Simulation summary

1. BF₃ on fluorinated r-SnO₂(110) with terminal and bridging F densities of 4.7 and 4.7 nm⁻², 0.78 intact molecules per nm²: HSE06-D3//r²SCAN+rVV10 (remark: not checked against measurements; depends on the slab's thickness) adsorption energy (negative if bound) -0.33 eV
2. SiH₃N(CH₃)₂ on TaSi₂(10-12) with Si termination and an I precoverage of 6.5 per nm², lateral cell area: 1.53 nm²: RPBE//rev-vdW-DF2 (remark: the same calculation in rev-vdW-DF2 missed its lab check on clean surfaces; the surface itself rearranges; an adsorbed state may be short-lived; it may split as it lands; the search may have missed a lower arrangement of the layer) adsorption energy (negative if bound) 0.20 eV
3. WF₆ on clean diamond(100) with an (2×1) reconstruction of unbuckled dimers, 0.99 intact molecules per nm²: r²SCAN+rVV10 (remark: this method missed its lab check; a lower magnetic state wasn't used; at best metastable, as a reacted form is lower in r2SCAN+rVV10) adsorption energy (negative if bound) -0.41 eV
4. β-phase Si₃N₄(10-10) with 4.5 NH₂ and 4.5 NH per square nanometre and OH adsorbed on it, 0.76 intact molecules per nm²: HSE06-D3//r²SCAN+rVV10 (remark: not checked against measurements; at best metastable, as a reacted form is lower in r2SCAN+rVV10; a bond of the surface opens) adsorption energy (negative if bound) -0.89 eV
5. SiH₃CH₃ adsorbed on Ni-terminated δ-Ni₂Si(100) (axes b < a < c) precovered with 13.4 Si per nm², lateral cell area: 1.05 nm²: rev-vdW-DF2 (remark: this method missed its lab check on clean surfaces) adsorption energy (negative if bound) -0.39 eV
6. BCl₃ on AlN(10-10) where each outermost Al holds one NH₂ and each outermost N holds one H, 1.08 intact molecules per nm²: ωB97M-V//r²SCAN+rVV10 (remark: not checked against measurements) adsorption energy (negative if bound) -1.84 eV
7. C2H5SH adsorbed on the clean TiC(100) surface, 0.82 intact molecules per nm²: rev-vdW-DF2 (remark: the same calculation in r2SCAN+rVV10 missed its lab check; at best metastable, as a reacted form is lower in r2SCAN+rVV10) adsorption energy (negative if bound) -0.78 eV
8. Al(C2H5)3 adsorbed on Al-terminated RuAl(100) precovered with 1.9 dmbd per nm², 1.61 nm² cell, dmbd: 2,3-dimethylbutadiene: RPBE//rev-vdW-DF2 (remark: the same calculation in rev-vdW-DF2 missed its lab check on clean surfaces) adsorption energy (negative if bound) 1.28 eV